Relaxed structures from a DFT study of WOI2 adsorbed on W(110)

They can include metastable forms and reference structures, such as a clean host or a free molecule. Learned potentials proposed many of the starting structures, and made any amorphous part.

A slab (I2OW65), relaxed in rev-vdW-DF2 with the first 32 atoms held:
68
Lattice="10.9878 0 0 -3.6626 10.3594 0 0 0 25" pbc="T T F"
W 0 0 6
W 2.747 0 6
W 5.494 0 6
W 8.241 0 6
W -0.916 2.59 6
W 1.831 2.59 6
W 4.578 2.59 6
W 7.325 2.59 6
W -1.831 5.18 6
W 0.916 5.18 6
W 3.663 5.18 6
W 6.41 5.18 6
W -2.747 7.769 6
W 0 7.769 6
W 2.747 7.769 6
W 5.494 7.769 6
W 0.916 1.295 8.243
W 3.663 1.295 8.243
W 6.41 1.295 8.243
W 9.156 1.295 8.243
W 0 3.885 8.243
W 2.747 3.885 8.243
W 5.494 3.885 8.243
W 8.241 3.885 8.243
W -0.916 6.475 8.243
W 1.831 6.475 8.243
W 4.578 6.475 8.243
W 7.325 6.475 8.243
W -1.831 9.064 8.243
W 0.916 9.064 8.243
W 3.663 9.064 8.243
W 6.41 9.064 8.243
W 0.003 0.01 10.482
W 2.728 0.014 10.503
W 5.494 0 10.492
W -0.907 2.586 10.488
W 1.83 2.597 10.494
W 4.581 2.586 10.486
W 7.332 2.583 10.486
W -1.826 5.178 10.492
W 0.93 5.205 10.453
W 3.667 5.164 10.476
W 6.415 5.172 10.497
W -0.007 7.776 10.484
W 2.751 7.766 10.504
W 5.495 7.764 10.494
W 8.239 7.772 10.489
W 4.565 10.33 10.456
W 9.128 1.286 12.649
W 2.763 3.89 12.641
W 5.499 3.882 12.649
W 1.821 6.471 12.629
W 6.441 9.042 12.65
W 3.664 1.293 12.659
W 6.391 1.295 12.653
W 0.017 3.917 12.664
W 4.585 6.442 12.677
W 7.367 6.448 12.651
W -0.916 6.498 12.652
W -1.832 9.06 12.661
W 0.913 9.059 12.666
W 3.613 9.101 12.675
W 8.245 3.873 12.774
W 0.946 1.278 12.882
W -0.86 2.546 14.637
O 0.648 1.468 14.846
I 4.994 8.149 14.969
I 8.034 4.015 15.667
